Calculated properties

| Compound | Space group | Case | Theory | Remark | Surface energy per unit area [J/m²] |
|---|---|---|---|---|---|
| Cd2ZnSe3 | Imm2 | (010) surface | r²SCAN | - | 0.37 |
| K<sub>2</sub>SnO<sub>2</sub> | P-1 | (011) face | r2SCAN+rVV10 | - | 0.23 |
| Rb<sub>3</sub>Mg<sub>2</sub>Br<sub>7</sub> | I4/mmm | (100) face | r2SCAN+rVV10 | - | 0.27 |
| WGe<sub>2</sub> | P6<sub>2</sub>22 | (22-43) face | r²SCAN | - | 1.11 |
| Ca<sub>3</sub>Al<sub>2</sub>Si<sub>2</sub> | Immm | (001) face | r²SCAN | - | 0.56 |
| AgGaSnSe4 | I-4 | (121) surface | r2SCAN+rVV10 | - | 0.56 |
| Si<sub>24</sub>OSe<sub>47</sub> | P1 | (10-1) face | r2SCAN+rVV10 | - | 0.12 |
| SrGa<sub>2</sub>O<sub>4</sub> | P2<sub>1</sub> | (010) face | r²SCAN | - | 1.29 |
| SbTe<sub>2</sub> | P-3m1 | (10-11) face | r2SCAN+rVV10 | perhaps lowered by a distortion | 0.26 |
| Ca<sub>2</sub>TaMoO<sub>6</sub> | P2<sub>1</sub>/c | (11-2) face | r2SCAN+U+rVV10 | - | 1.75 |
| W5Si3-type Cr<sub>5</sub>Si<sub>3</sub> | - | (001) face | r²SCAN | - | 1.84 |
| LaZnGa | P6<sub>3</sub>/mmc | (0001) face | r²SCAN | - | 1.16 |
| Ti<sub>3</sub>Mo<sub>3</sub>B<sub>4</sub> | Amm2 | (011) face | r²SCAN | - | 3.32 |
| Ti2Pd9Sb | P4/mmm | (113) surface | r²SCAN | - | 1.52 |
| SrAu<sub>5</sub> | P6/mmm | (21-31) face | r²SCAN | - | 0.86 |
| NbPd<sub>6</sub>Ag | Cmmm | (001) face | r²SCAN | - | 1.47 |
| LiDy<sub>2</sub>Ir<sub>2</sub> | Immm | (112) face | r²SCAN | - | 1.33 |
| SrCa(O2)2 | C2/m | (10-1) surface | r²SCAN | - | 0.27 |
| CaAg<sub>2</sub>Te<sub>2</sub> | P-3m1 | (0001) face | r2SCAN+rVV10 | - | 0.51 |
| Zr<sub>4</sub>Ti<sub>3</sub> | P6<sub>3</sub>/m | (12-30) face | r²SCAN | - | 1.95 |
| Li<sub>2</sub>In<sub>2</sub>SiSe<sub>6</sub> | Cc | (110) face | r²SCAN | perhaps lowered by a distortion | 0.38 |
| Pd6P | P21/c | (10-2) surface | r²SCAN | - | 1.46 |
| IrSiTe | Pbca | (001) face | r²SCAN | - | 0.78 |
| Y<sub>2</sub>Rh<sub>2</sub>In | P4/mbm | (100) face | r²SCAN | - | 1.26 |
| Mg<sub>4</sub>Mo<sub>2</sub>O<sub>9</sub> | C2/c | (114) face | r²SCAN | - | 0.95 |
| perovskite-type YRh<sub>3</sub>B | Pm-3m | (221) face | r²SCAN | - | 2.34 |
| Li<sub>2</sub>ReBr<sub>6</sub> | C2/m | (111) face | r2SCAN+rVV10 | - | 0.21 |
| La<sub>11</sub>Ga<sub>20</sub>SbO<sub>48</sub> | F222 | (011) face | r²SCAN | - | 1.21 |
| Ta4Ga2N | Pbam | (041) surface | r2SCAN+rVV10 | - | 2.71 |
| Al<sub>12</sub>Si | Im-3 | (321) face | r²SCAN | - | 0.92 |
| MoP | P-6m2 | (20-21) surface | r²SCAN | - | 2.26 |
| Ni3RhSi8 | Pm-3m | (111) surface, no spin | RPBE | - | 0.88 |